First-principles data

* hexagonal La2O3, complex of substitutional F on the O site and substitutional Hf on the La site, charge -1, spin 1/2, on the O site with 6 La at a mean 2.73 Å, about C1 symmetry, nucleus: La with 7 O at 2.39 to 2.99 Å, 3.75 Å from the atom with the most spin: HSE06 hybrid DFT (remark: the cell is far too small for this state; the isotropic part lacks core polarization) isotropic part of the ¹³⁹La hyperfine tensor 22.2 MHz, anisotropic ¹³⁹La hyperfine coupling constant b (A∥ = a + 2b) 9.15 MHz